| Crystal | Space group | System | Theory | Remark | Result |
|---|---|---|---|---|---|
| cubic Sc2O3 | - | N atom occupying an O lattice site (N_O), spin magnetic moments of 2 and 1 μB in charge states +3 and +2, respectively | HISS | one charge is never the lowest (negative U); such values missed their lab check | E_rel (q = +3, from the q = +2 geometry) 1.48 eV; electron–phonon coupling strength (Huang–Rhys factor) in charge state +3, from the geometry of charge state +2 26; effective vibrational quantum ħΩ at charge +3 along the generalized coordinate Q between charge states +3 and +2 54 meV; E_rel (q = +2, from the q = +3 geometry) 1.49 eV; electron–phonon coupling strength (Huang–Rhys factor) in charge state +2, from the geometry of charge state +3 26; effective vibrational quantum ħΩ at charge +2 along the generalized coordinate Q between charge states +3 and +2 53 meV |
| C | Fd-3m | S on C's site, net spin 0 μB at charge +2 and 1 μB at charge +1 | HSE06 hybrid DFT | such values missed their lab check | E_rel (q = +2, from the q = +1 geometry) 0.54 eV; electron–phonon coupling strength (Huang–Rhys factor) in charge state +2, from the geometry of charge state +1 7.3; effective vibrational quantum ħΩ at charge +2 along the generalized coordinate Q between charge states +2 and +1 73 meV; E_rel (q = +1, from the q = +2 geometry) 0.42 eV; electron–phonon coupling strength (Huang–Rhys factor) in charge state +1, from the geometry of charge state +2 6.6; effective vibrational quantum ħΩ at charge +1 along the generalized coordinate Q between charge states +2 and +1 63 meV |
| hexagonal La2O3 | - | Bi atom occupying a La lattice site (Bi_La), spin magnetic moments of 1 and 0 μB in charge states +1 and 0, respectively | DD-r²SCAN | one charge is never the lowest (negative U); such values missed their lab check | E_rel (q = +1, from the q = 0 geometry) 0.84 eV; electron–phonon coupling strength (Huang–Rhys factor) in charge state +1, from the geometry of charge state 0 22; effective vibrational quantum ħΩ at charge +1 along the generalized coordinate Q between charge states +1 and 0 32 meV; E_rel (q = 0, from the q = +1 geometry) 1.00 eV; electron–phonon coupling strength (Huang–Rhys factor) in charge state 0, from the geometry of charge state +1 26; effective vibrational quantum ħΩ at charge 0 along the generalized coordinate Q between charge states +1 and 0 33 meV |
| zinc-blende GaAs | F-43m | interstitial C, net spin 2 μB at charge 0 and 1 μB at charge -1 | HSE06 hybrid DFT | the spin is unsure; such values missed their lab check | E_rel (q = 0, from the q = -1 geometry) 0.37 eV; E_rel (q = -1, from the q = 0 geometry) 0.50 eV |
| Si | - | S at a substitutional site neighboring S at a substitutional site (S_Si–S_Si), spin magnetic moments of 1 and 0 μB in charge states +1 and 0, respectively | HSE06 hybrid DFT | depends on the cell's size; such values missed their lab check | E_rel (q = +1, from the q = 0 geometry) 0.01 eV; electron–phonon coupling strength (Huang–Rhys factor) in charge state +1, from the geometry of charge state 0 0.52; effective vibrational quantum ħΩ at charge +1 along the generalized coordinate Q between charge states +1 and 0 26 meV; E_rel (q = 0, from the q = +1 geometry) 0.01 eV; electron–phonon coupling strength (Huang–Rhys factor) in charge state 0, from the geometry of charge state +1 0.50; effective vibrational quantum ħΩ at charge 0 along the generalized coordinate Q between charge states +1 and 0 25 meV |
| α-Al2O3 | R-3c | In atom occupying an Al lattice site (In_Al), spin magnetic moments of 0 and 1 μB in charge states 0 and -1, respectively | HSE06 hybrid DFT | one charge is never the lowest (negative U); such values missed their lab check | E_rel (q = 0, from the q = -1 geometry) 1.61 eV; electron–phonon coupling strength (Huang–Rhys factor) in charge state 0, from the geometry of charge state -1 35; effective vibrational quantum ħΩ at charge 0 along the generalized coordinate Q between charge states 0 and -1 39 meV; effective vibrational quantum ħΩ at charge -1 along the generalized coordinate Q between charge states 0 and -1 37 meV; PL FWHM (0 K, hole capture, initial charge -1) 0.70 eV |
| GaN | - | Fe atom occupying a Ga lattice site neighboring an interstitial H atom (Fe_Ga–H_i), total magnetic moment 5 μB for q = +1 and 4 μB for q = 0, metastable configuration at q = +1 | DD-r²SCAN | such values missed their lab check | E_rel (q = +1, from the q = 0 geometry) 0.68 eV; E_rel (q = 0, from the q = +1 geometry) 1.35 eV |
| β-Ga2O3 | - | Na atom occupying a Ga lattice site (Na_Ga), 6-fold O-coordinated Ga site, mean distance 2.00 Å, total magnetic moment 2 μB for q = +2 and 1 μB for q = +1 | r2SCAN meta-GGA | one charge would lose its carrier to a band; from an extrapolated curve; such values missed their lab check | E_rel (q = +2, from the q = +1 geometry) 0.50 eV; electron–phonon coupling strength (Huang–Rhys factor) in charge state +2, from the geometry of charge state +1 12 |
| ZrHfO4 | Pc | oxygen–zirconium divacancy (Va_O–Va_Zr), 2Hf+2Zr-coordinated O site (mean 2.19 Å), net spin polarization 0 μB in the +2 charge state and 1 μB in the +1 charge state, +1 state taken in its metastable configuration | HSE06 hybrid DFT | a lower electronic state was found; from an extrapolated curve; such values missed their lab check | E_rel (q = +1, from the q = +2 geometry) 4.44 eV |
| ZnGaInO4 | P2/m | Li atom occupying a Zn lattice site neighboring a Sn atom occupying an In lattice site (Li_Zn–Sn_In), ordered cation arrangement, at the In site with 6 O nearest neighbours, mean distance 2.19 Å, net magnetization 2 μB in charge state +2 and 1 μB in charge state +1 | HSE06 hybrid DFT | the pair isn't bound at some charges; one charge would lose its carrier to a band; from an extrapolated curve; such values missed their lab check | E_rel (q = +2, from the q = +1 geometry) 0.90 eV; electron–phonon coupling strength (Huang–Rhys factor) in charge state +2, from the geometry of charge state +1 27 |
| bixbyite In2O3 | Ia-3 | N atom occupying an O lattice site (N_O), spin magnetic moments of 2 and 1 μB in charge states +3 and +2, respectively | HISS | such values missed their lab check | E_rel (q = +3, from the q = +2 geometry) 1.45 eV; electron–phonon coupling strength (Huang–Rhys factor) in charge state +3, from the geometry of charge state +2 48; effective vibrational quantum ħΩ at charge +3 along the generalized coordinate Q between charge states +3 and +2 28 meV; E_rel (q = +2, from the q = +3 geometry) 1.54 eV; electron–phonon coupling strength (Huang–Rhys factor) in charge state +2, from the geometry of charge state +3 47; effective vibrational quantum ħΩ at charge +2 along the generalized coordinate Q between charge states +3 and +2 30 meV |
| AlN | - | Ge atom occupying an Al lattice site neighboring a vacant N site (Ge_Al–Va_N), spin magnetic moments of 0 and 1 μB in charge states +2 and +1, respectively | HISS | such values missed their lab check | E_rel (q = +2, from the q = +1 geometry) 1.02 eV; electron–phonon coupling strength (Huang–Rhys factor) in charge state +2, from the geometry of charge state +1 31; effective vibrational quantum ħΩ at charge +2 along the generalized coordinate Q between charge states +2 and +1 28 meV; E_rel (q = +1, from the q = +2 geometry) 1.12 eV; electron–phonon coupling strength (Huang–Rhys factor) in charge state +1, from the geometry of charge state +2 28; effective vibrational quantum ħΩ at charge +1 along the generalized coordinate Q between charge states +2 and +1 34 meV |